We ran PBEsol on the band of the Si-H stretch of SiH bonded to three Si (one mode per cell) at the reacting site before the step SiH2Cl* → SiH* + HCl(g) (at two bonded surface atoms (Ge-SiH2Cl and Ge-H)) on otherwise hydrogen-terminated Si(110) surface (slab model with a cell area of 1.3 nm²) (remark: not checked against measurements) and found that its infrared intensity (per cell, field normal to the surface) is 9.3 km/mol. We ran rev-vdW-DF2 on the band of the bend of OH bonded to Si (2 modes per cell) at the reacting site after the step O-H* + Si(nPr)(OMe)3 → O-Si(nPr)(OMe)2* + MeOH on amorphous SiO2 slab bearing 4.1 OH per square nanometer of surface (slab model with a cell area of 1.5 nm²) (remark: not checked against measurements; one small patch, and a learned potential made the glass; the product may have lower forms) and found that its infrared intensity (per cell, field normal to the surface) is 42 km/mol.